MACE-MPA-0 (machine-learned potential) gives PtWZr6 (I4/mmm, tetragonal) (on the lattice of Nb6WPt) (remark: without LO-TO splitting) an ω_max(Γ) of 236 cm-1.
PET-OMAD-S (machine-learned potential) predicts that GaLiS4Sn (I-4, tetragonal) (remark: without LO-TO splitting) has an ω_max(Γ) of 370 cm-1.
PET-OMAD-S+D3(BJ) (machine-learned potential) gives S2Sb2Te (R-3m, rhombohedral) (-1.5% biaxial strain in the (0001) plane) an elastic strain energy of 2.055 meV atom⁻¹ and an average in-plane stress (σxx + σyy)/2 (tensile > 0) of -0.908 GPa.
PBEsol predicts that Li2MgSe4Sn (P2/m, monoclinic) (remark: without LO-TO splitting) has an ω_max(Γ) of 301 cm-1.
r²SCAN gives ordered Sn0.25Ge0.75 (R3m, rhombohedral) a lowest Γ-point phonon frequency excluding acoustic modes (imaginary reported as negative) of 41.93 cm-1.
r²SCAN gives ordered Ge0.8Sn0.2S0.2Se0.8 (R3m, rhombohedral) (+0.75% uniaxial strain along [1-100]) an elastic strain energy of 0.221 meV atom⁻¹ and a uniaxial stress (+ tensile, − compressive) of 0.400 GPa.
HSE06 predicts that antifluorite dimagnesium carbide has a calculated band gap Eg of 1.39 eV.
PET-OMAD-S (machine-learned potential) gives Cd2Ga3LiSc6 (Immm, orthorhombic) a speed of sound (shear waves, polycrystal) of 2.700 km/s and a ΘD (elastic) of 333.8 K.
HSE06 gives ordered Sn0.5Ge0.25Si0.25O2 (Imm2, orthorhombic) a calculated band gap Eg of 3.57 eV.
RPA@r2SCAN predicts that AuNiYZn (R3m, rhombohedral) has an E_form of -0.48 eV atom⁻¹.
PBEsol predicts that Mg3Se4Te2Zn3 (P3m1, trigonal) has a lowest Γ-point phonon frequency excluding acoustic modes (imaginary reported as negative) of 22.34 cm-1.
WC predicts that L12 Pt3Ti (Pm-3m, cubic) has an E_form of -0.89 eV atom⁻¹.
PET-MAD-S 1.6 (machine-learned potential) gives I4KRb2Tl (P2/m, monoclinic) (+2.4% uniaxial strain along [100], other dimensions held) an elastic strain energy of 1.575 meV atom⁻¹ and a uniaxial stress (+ tensile, − compressive) of 0.435 GPa.
r²SCAN gives Y6Al2N (Fm-3m) a D(E) averaged from about 0.2 eV below to about 0.2 eV above EF of 0.788 states/eV per atom.
r²SCAN predicts that MgInGa4O8 (F-43m) has a lowest Γ-point phonon frequency excluding acoustic modes (imaginary reported as negative) of 129.9 cm-1.
PBEsol+D3(BJ)+SOC predicts that ordered In0.25Al0.75P0.5Sb0.5 (R3m, rhombohedral) (+0.5% biaxial strain in the (0001) plane) has a calculated band gap Eg of 0.32 eV.
LDA gives C2NbV (I4_1/amd, tetragonal) a D(E) averaged from about 0.2 eV below to about 0.2 eV above EF of 0.526 states/eV per atom.
PET-OMAD-S+D3(BJ) (machine-learned potential) gives ordered In0.25Ga0.5Al0.25P (P-42m, tetragonal) (+0.5% biaxial strain in the (001) plane) a cell volume per atom of 21.0 A^3/atom.
PBEsol gives KNa2P (Fm-3m, cubic) a hole effective mass (harmonic mean over directions) of 0.304 m0, a polycrystalline shear modulus in the Voigt-Reuss-Hill approximation of 14.89 GPa, an aggregate Young's modulus Y (VRH) of 37.28 GPa, a c11 of 41.56 GPa and a c12 of 16.72 GPa.
MS1 gives AsGeNa (R3m, rhombohedral) an E_form of -0.32 eV atom⁻¹.
optB88-vdW predicts that AgAuInPt (P4_2/mmc, tetragonal) has a cell volume per atom of 18.3 A^3/atom.
r²SCAN gives BeBi4Ge2Zn (I-4, tetragonal) (remark: without LO-TO splitting) an ω_max(Γ) of 425 cm-1.
r²SCAN gives GaN4Sc2Y (Pmm2, orthorhombic) an effective mass of electrons of 0.75 m0.
PET-OMat-S (machine-learned potential) gives BiSe3Sr (C2/m, monoclinic) an E_form of -0.92 eV atom⁻¹.